Simulation summary

crystal	symmetry	theory	remark	energy of formation [eV/atom]
orthorhombic SrRu$_2$FeSn$_6$	Cmcm	PBE	-	-0.20
SiGeF8	C2/m	PET-MAD-S 1.6+D3(BJ) (machine-learned potential)	-	-2.89
rhombohedral InGaS$_2$	R3m	PBE+D3(BJ)	-	-0.62
trigonal CaGa$_2$Si$_2$O$_8$	P$\bar{3}$c1	rSCAN	doubtful: it includes the strain energy of another functional's geometry	-2.79
BaPdNiAs2	I-4m2	vdW-DF	-	-0.67
Nb2AsP	Imm2	SevenNet-0 (machine-learned potential)	-	-0.77
monoclinic MgCdZn$_4$O$_6$	Cm	r²SCAN	-	-1.76
cubic TaHf$_2$	Fd$\bar{3}$m	MACE-MPA-0 (machine-learned potential)	-	0.52
rhombohedral CuInI$_4$	R$\bar{3}$m	PBE	doubtful: it includes the strain energy of another functional's geometry	-0.18
monoclinic TiTaGe$_2$Si$_2$	C2	PBEsol	doubtful: it includes the strain energy of another functional's geometry	-0.49
Cd3HgS2Se2	Pm	PET-OMat-S (machine-learned potential)	-	-0.50
orthorhombic Pd$_3$Mg$_3$Al$_2$	Pmm2	PBE	-	-0.48